With r2SCAN+rVV10, we obtain for a single Ir adatom on Cu(110) (remark: this method missed its lab check on metal adatoms; the adatom is metastable, as it's lower once it enters or rearranges the surface) an adsorption energy relative to the free atom (negative = bound) of -5.595 eV.

With PBEsol, we obtain for a platinum adatom on molybdenum (110) (remark: the same calculation in r2SCAN+rVV10 missed its lab check on metal adatoms) an adsorption energy relative to the free atom (negative = bound) of -6.913 eV.

Calculations on an aluminum adatom on ruthenium (0001) with r2SCAN+rVV10 (remark: this method missed its lab check on metal adatoms) yield an adsorption energy relative to the free atom (negative = bound) of -4.505 eV.

Calculations on a lone W adatom on an Zn-doped W(110) surface (1/4 of top-layer sites substituted) with r2SCAN+rVV10 (remark: this method missed its lab check on metal adatoms; the added element's arrangement is assumed) yield an adsorption energy relative to the free atom (negative = bound) of -6.810 eV.

With RPBE, we obtain for a platinum adatom on nickel (111) (remark: the same calculation in r2SCAN+rVV10 missed its lab check on metal adatoms) an adsorption energy relative to the free atom (negative = bound) of -4.117 eV.

Calculations on a single Co adatom on Al(111) with RPBE (remark: the same calculation in r2SCAN+rVV10 missed its lab check on metal adatoms; functionals disagree on its spin) yield an adsorption energy relative to the free atom (negative = bound) of -3.125 eV.

Calculations on an isolated Cu atom on F–Si(111) with one F bonded to every outermost Si atom with HSE06+D3(BJ)//r2SCAN+rVV10 (remark: the same calculation in r2SCAN+rVV10 missed its lab check on metal adatoms; the adatom is metastable, as it's lower once it enters or rearranges the surface; the program warned about an electronic state; may depend on the cell and k-mesh; an idealized termination) yield an adsorption energy relative to the free atom (negative = bound) of -0.841 eV.

With PBEsol, we obtain for an isolated Ru adatom on Ta(110) whose top layer contains Bi at a fraction of 1/4 (remark: the same calculation in r2SCAN+rVV10 missed its lab check on metal adatoms; the adatom is metastable, as it's lower once it enters or rearranges the surface; probably depends on the cell's size; the added element's arrangement is assumed) an adsorption energy relative to the free atom (negative = bound) of -7.153 eV.

With PBEsol, we obtain for a single Mo adatom on one layer of pseudomorphic Co on Rh(111) (remark: the same calculation in r2SCAN+rVV10 missed its lab check on metal adatoms; the adatom is metastable, as it's lower once it enters or rearranges the surface; it's partly embedded in the top layer; the added element's arrangement is assumed) an adsorption energy relative to the free atom (negative = bound) of -6.153 eV.

With r2SCAN+rVV10, we obtain for an isolated Cu adatom on Co(0001) whose top layer contains Au at a fraction of 1/4 (remark: this method missed its lab check on metal adatoms; the added element's arrangement is assumed) an adsorption energy relative to the free atom (negative = bound) of -3.564 eV.

Calculations on a platinum adatom on titanium (0001) with RPBE (remark: the same calculation in r2SCAN+rVV10 missed its lab check on metal adatoms) yield an adsorption energy relative to the free atom (negative = bound) of -6.574 eV.

Calculations on a lone Ir adatom on an Ag-doped Ir(111) surface (1/4 of top-layer sites substituted) with PBEsol (remark: the same calculation in r2SCAN+rVV10 missed its lab check on metal adatoms; the added element's arrangement is assumed) yield an adsorption energy relative to the free atom (negative = bound) of -6.668 eV.